Simulation summary

Compound & System & Method & Remark & C_Q (e²qQ/h) of ¹¹⁵In [MHz] \\
\hline
amorphous In-Zn mixed oxide with a molar In-to-Zn ratio of 5:1 & In atom (bonded to 6 O at 2.10 to 2.23 Å), quenched sample no. 4, free of defects & LAK on r2SCAN geometries & such values missed their lab check, which had only other elements; a learned potential made the glass; the sign means little, as η is near 1 & 104 \\